DFT results

r2SCAN gives a neutral Mo-on-V antisite in MoVS2Se2 (P-6m2) (24-atom cell, from the pure elements) (remark: doubtful: it includes the strain energy of another functional's geometry) a defect formation energy of 0.51 eV. revPBE predicts that a neutral Si vacancy (site 3 of 5) in Ge3Si5 (P3m1) (32-atom cell, Si-rich) (remark: doubtful: it includes the strain energy of another functional's geometry) has a defect formation energy of 2.06 eV. LAK gives a neutral Sn-on-Ge antisite (next to 3 S and 3 Se) in SnGe2SSe2 (P3m1) (24-atom cell, from the pure elements) (remark: doubtful: it includes the strain energy of another functional's geometry) a defect formation energy of -0.01 eV. optB88-vdW predicts that neutral interstitial Li (Liᵢ) in orthorhombic Al₂Ga₅Sb₇ (Imm2) (supercell size: 28 atoms, reference: pure elements) (remark: doubtful: it includes the strain energy of another functional's geometry) has a defect formation energy of -0.02 eV. PBEsol predicts that a neutral Ge vacancy (site 4 of 7) in Ge7Si (R3m) (32-atom cell, Ge-rich) (remark: doubtful) has a defect formation energy of 2.13 eV. PBEsol predicts that a neutral Pb vacancy in Pb2SSe (R-3m) (28-atom cell, from the pure elements) (remark: doubtful) has a defect formation energy of 2.35 eV. PBEsol predicts that a neutral Al-on-In antisite defect (AlIn) in tetragonal AlInSe₄Zn (I4̄) (supercell size: 35 atoms, reference: pure elements) (remark: doubtful: it includes the strain energy of another functional's geometry) has a defect formation energy of -0.67 eV. PBEsol gives a neutral Cu-on-Hg antisite defect (CuHg) in tetragonal Ba₂CuHgO₄ (P4/mmm) (supercell size: 32 atoms, reference: pure elements) a defect formation energy of 0.22 eV. PBEsol gives a neutral Si vacancy (next to 3 Nb, 5 Si and 2 W) in NbWSi4 (Cmmm) (36-atom cell, from the pure elements) a defect formation energy of 3.42 eV. LDA predicts that a neutral Si-on-Co antisite (site 2 of 2) in Co3NiSi8 (Cmmm) (24-atom cell, from the pure elements) (remark: doubtful: it includes the strain energy of another functional's geometry) has a defect formation energy of 2.67 eV. rev-vdW-DF2 gives a neutral Te-on-Ge antisite (6-fold site) in Ge2STe (R3m) (28-atom cell, from the pure elements) a defect formation energy of 1.51 eV. TPSS predicts that a neutral Sb-on-Li antisite defect (SbLi) in tetragonal LiSb (P4/mmm) (in the lithium-rich limit, using a cell of 32 atoms) (remark: doubtful: it includes the strain energy of another functional's geometry) has a defect formation energy of 2.69 eV. PBEsol predicts that a neutral vacant P site (VP) in rhombohedral CNb₃P₂ (R32) (supercell size: 24 atoms, reference: pure elements) has a defect formation energy of 3.22 eV. vdW-DF-C09 gives neutral interstitial H (Hᵢ) in α-OSn (in the tin-rich limit, using a cell of 32 atoms) (remark: doubtful: it includes the strain energy of another functional's geometry) a defect formation energy of 1.16 eV. PET-OMat-S (machine-learned potential) gives a neutral Sn-on-Se antisite (site 1 of 2) in Pb3Sn2S3Se2 (Cm) (30-atom cell, from the pure elements) a defect formation energy of 2.25 eV. r2SCAN+rVV10 gives a neutral Si-on-Ge antisite defect (SiGe) in tetragonal ordered Si₀.₅Ge₀.₂₅Sn₀.₂₅ (P4̄m2) (supercell size: 32 atoms, reference: pure elements) (remark: doubtful: it includes the strain energy of another functional's geometry) a defect formation energy of 0.06 eV. PBEsol gives a neutral vacant Al site (VAl) in tetragonal AlBa₂O₆Ta (P4/mmm) (supercell size: 40 atoms, reference: pure elements) a defect formation energy of 10.47 eV. LDA predicts that a neutral C-on-Si antisite defect (CSi) in hexagonal C₂SiTi (P6₃mc) (supercell size: 32 atoms, reference: pure elements) (remark: doubtful: it includes the strain energy of another functional's geometry) has a defect formation energy of 4.81 eV. r2SCAN predicts that a neutral vacant C site (VC) (next to 6 Zr) in rhombohedral C₄MoZr₃ (R3̄m) (supercell size: 32 atoms, reference: pure elements) has a defect formation energy of 1.36 eV. PBE gives a neutral Mo-on-Te antisite (next to 3 Mo) in WMoS2Te2 (P3m1) (24-atom cell, from the pure elements) (remark: doubtful: it includes the strain energy of another functional's geometry) a defect formation energy of 3.43 eV. PET-OMat-S (machine-learned potential) gives a neutral Te-on-Pt antisite defect (TePt) in 1T-PtTe₂ (in the platinum-rich limit, using a cell of 27 atoms) a defect formation energy of 2.58 eV. PBEsol gives a neutral vacant Al site (VAl) (next to 8 Al, 3 Ti and 1 W) in monoclinic Al₆TiW (C2/m) (supercell size: 24 atoms, reference: pure elements) a defect formation energy of 2.22 eV. LDA gives a neutral Te-on-Pt antisite (next to 5 Se and 1 Te) in Pt3TeSe5 (Cm) (27-atom cell, from the pure elements) (remark: doubtful: it includes the strain energy of another functional's geometry) a defect formation energy of 1.25 eV. LDA predicts that neutral interstitial N (Nᵢ) in monoclinic Al₇Ni (C2/m) (supercell size: 32 atoms, reference: pure elements) (remark: doubtful: it includes the strain energy of another functional's geometry) has a defect formation energy of -0.92 eV. PBE predicts that a neutral native Si interstitial (Siᵢ) in diamond cubic Si (supercell size: 54 atoms, reference: pure elements) has a defect formation energy of 3.67 eV. PET-OMAD-S (machine-learned potential) predicts that a neutral vacant C site (VC) (site 1 of 2) in trigonal CGe₃ (P3m1) (in the carbon-rich limit, using a cell of 32 atoms) has a defect formation energy of 0.23 eV. rSCAN predicts that a neutral vacant Cd site (VCd) (site 2 of 5) in monoclinic Cd₅HgS₃Te₃ (Pm) (supercell size: 24 atoms, reference: pure elements) (remark: doubtful: it includes the strain energy of another functional's geometry) has a defect formation energy of 2.64 eV. PBEsol predicts that a neutral As-on-Sb antisite defect (AsSb) (site 1 of 2) in monoclinic ordered InAs₀.₆Sb₀.₄ (Cm) (supercell size: 30 atoms, reference: pure elements) has a defect formation energy of -0.32 eV. PBEsol+D3 gives a neutral native O interstitial (Oᵢ) in monoclinic MgO₃Zn₂ (Cm) (supercell size: 36 atoms, reference: pure elements) (remark: doubtful: it includes the strain energy of another functional's geometry) a defect formation energy of 1.02 eV. optB88-vdW predicts that a neutral vacant Se site (VSe) (site 3 of 4) in orthorhombic MoSe₈TaW₂ (Pmm2) (supercell size: 24 atoms, reference: pure elements) (remark: doubtful: it includes the strain energy of another functional's geometry) has a defect formation energy of 2.47 eV. PBE+D3(BJ) gives a neutral vacant Al site (VAl) (site 1 of 8) in monoclinic ordered AlP₀.₃₇₅As₀.₆₂₅ (Cm) (supercell size: 32 atoms, reference: pure elements) (remark: doubtful: it includes the strain energy of another functional's geometry) a defect formation energy of 4.10 eV. PBEsol predicts that a neutral vacant Na site (VNa) in tetragonal AuNa₂ (I4/mcm) (in the sodium-rich limit, using a cell of 24 atoms) has a defect formation energy of 0.75 eV.